- Sc3SbTe3 [Pm-3m], temperature: 300: r²SCAN+rVV10 four-phonon scattering fraction for heat-carrying modes at 300 K from the Boltzmann transport equation with r2SCAN 11.4 %, phonon mean free path at which the normalized cumulative κL reaches 0.5 (BTE with r2SCAN, T = 300 K) 20.0 nm